Simulation summary

compound & symmetry & system & method & ΔEc relative to InP (HSE06) [eV] & HSE06 valence band offset (hole barrier) from InP [eV] & minimum band offset relative to InP (HSE06) [eV] \\
\hline
BiICl2 & P-1 & (001) surface, against: InP & band alignment (HSE06, as a correction to r2SCAN+rVV10) & 0.15 & 1.86 & 0.15 \\
matlockite-type bismuthyl iodide & - & (001) surface, against: InP & band alignment (HSE06, as a correction to r2SCAN+rVV10) & -0.47 & 1.38 & -0.47 \\